Simulation summary

Experimentally, InAsO4 (phase not stated) has a formation enthalpy of -233.8 kcal/mol (298 K). When InAsO4 (space group I41/amd) is calculated with GAM (remark: doubtful: it includes the strain energy of another functional's geometry), the enthalpy of formation is -1.25 eV/atom.
We ran DFT (PBEsol) on a substitutional Ti impurity at the Ca site in Al₃Ag₄MgCa₂ (space group P4̄m2, no. 115) (25% Ti) and found that its mean density of states in a window of roughly ±0.4 eV centred on EF is 0.497 states/eV per atom, its electron spin polarization in an energy window around EF is 0.51 %, its total magnetic moment per cell is 0.493 Bohr magnetons and its maximum local spin moment is 0.409 Bohr magnetons.
When a neutral Y-site vacancy in Zn₃PdY₃Ge₂ (space group P31m, no. 157) (54-atom cell, from the pure elements) is calculated with HSE06 hybrid DFT (remark: doubtful: it includes the strain energy of another functional's geometry), the formation energy E_f is 3.87 eV.
When Tl substituting for In in Mg6InSn (space group P4/mmm) (1 in 8) is calculated with DFT-LDA (remark: doubtful), the mean density of states in a window of roughly ±0.4 eV centred on EF is 0.392 states/eV per atom.
When V₂Ti₃C₅ (space group C2/m, no. 12) is calculated with DFT (PBEsol), the mean density of states in a window of roughly ±0.4 eV centred on EF is 0.342 states/eV per atom, the shear modulus (VRH average) is 210.9 GPa, the Hill-averaged Young's modulus is 509.9 GPa, the Voigt-Reuss-Hill Poisson ratio ν_VRH is 0.209, the longitudinal acoustic velocity (polycrystalline average) is 10.29 km s⁻¹ and the S-wave velocity of the polycrystalline material is 6.246 km s⁻¹.
When a neutral Si vacancy (site 5 of 6) in Sn3GeSi6 (space group Cm) (30-atom cell) is calculated with DFT (PBEsol), the mean density of states in a window of roughly ±0.4 eV centred on EF is 0.231 states/eV per atom.
When a substitutional Zn impurity at the Cu site in Cr₃Cu₂SbS₈ (space group R3̄m, no. 166) (1 in 4) is calculated with PBEsol+DMFT, the long-time d-shell moment in the paramagnet (maximum over sites) is 2.951 Bohr magnetons and the max. d-shell μ_inst is 3.207 Bohr magnetons.
When P substituting for Se (site 4 of 4) in YSeF (space group P21/m) (1 in 16) is calculated with DFT-LDA (remark: doubtful: it includes the strain energy of another functional's geometry), the ΔE_sub is 3.09 eV.
In the lab, undoped AgGaTe2 (chalcopyrite, I-42d) shows a band gap of 1.32 eV (298 K, direct). When a substitutional Au impurity at the Ag site in silver gallium telluride (space group I4̄2d, no. 122) (1 in 8) is calculated with mTASK, the calculated largest eigenvalue gap in the neighborhood of the Fermi level is 0.960 eV and the calculated ε(lowest unoccupied) − ε(highest occupied) is 0.960 eV.
We ran r2SCAN meta-GGA on the (100) surface of Ru3PtNi2 (space group Pmma) (5.6 Å film) and found that its nearest-neighbor distance averaged over all atoms is 2.516 Å, its film thickness (nucleus to nucleus) is 3.727 Å and its shortest interatomic contact is 2.448 Å.
When the (111) face of Rh₆Fe₂B (space group Fm3̄m, no. 225) (13.4 Å film) is calculated with DFT (PBEsol), the nearest-neighbor distance averaged over all atoms is 2.150 Å, the film thickness (nucleus to nucleus) is 11.14 Å and the shortest interatomic contact is 1.983 Å.
When Al substituting for Ge in CaYAuGe (space group F-43m) (1 in 8) is calculated with r2SCAN meta-GGA, the mean density of states in a window of roughly ±0.4 eV centred on EF is 0.292 states/eV per atom.
We ran DFT (PBEsol) on the (110) face of vanadium nitride (space group I4₁md, no. 109) (6.6 Å film) and found that its conduction band minimum below the vacuum level is 3.14 eV.
We ran r²SCAN+rVV10 on a sheet of TiZrS₂Se₂ (space group P2/m, no. 10) (1 layer) and found that its conduction band minimum below the vacuum level is 5.68 eV.
We ran DFT-LDA on CaYSe2 (space group R-3m) and found that its mean density of states in a window of roughly ±0.4 eV centred on EF is 0.369 states/eV per atom.
We ran HSE06 hybrid DFT on GaZn₃La₄ (space group R3̄m, no. 166) and found that its enthalpy of formation is -0.42 eV/atom.
When the (101) surface of Rb2OsCl4Br2 (space group I4/mmm) (11.6 Å film) is calculated with r2SCAN meta-GGA, the total magnetic moment per atom is 0.22 Bohr magnetons per atom.
We ran TM on a neutral Sc-site vacancy (14-fold site) in Sc₅Si₂As (space group Fmmm, no. 69) (32-atom cell) and found that its mean density of states in a window of roughly ±0.4 eV centred on EF is 1.034 states/eV per atom.
We ran r²SCAN+rVV10 on a substitutional Al impurity at the Ga site in Ga₂V₅Si (space group I4/mcm, no. 140) (25% Al) and found that its mean density of states in a window of roughly ±0.4 eV centred on EF is 0.554 states/eV per atom.
We ran r²SCAN+SOC on the (11-20) surface of TaNb2WC4 (space group R3m) (7.8 Å film) and found that its work function φ is 4.02 eV.
We ran r2SCAN meta-GGA on a substitutional Al impurity at the In site in InPd₃Hf₂ (space group P3̄m1, no. 164) (1 in 6) and found that its ΔE_sub is -0.43 eV.
We ran DFT-LDA on InAl2PSb2 (space group P3m1) and found that its mean density of states in a window of roughly ±0.2 eV centred on EF is 0.044 states/eV per atom, its shear modulus (VRH average) is 29.94 GPa, its Hill-averaged Young's modulus is 76.75 GPa, its elastic stiffness coefficient c11 is 100.6 GPa, its elastic stiffness coefficient c12 is 38.39 GPa and its elastic stiffness coefficient c13 is 33.09 GPa.
We ran HSE06 hybrid DFT on Sn₃In₃SrBa₂H₃ (space group R3, no. 146) and found that its enthalpy of formation is -0.50 eV/atom.
We ran DFT-LDA on a substitutional As impurity at the Li site in ferroelectric lithium niobate (1 in 8) (remark: doubtful) and found that its total magnetic moment per cell is 0.026 Bohr magnetons.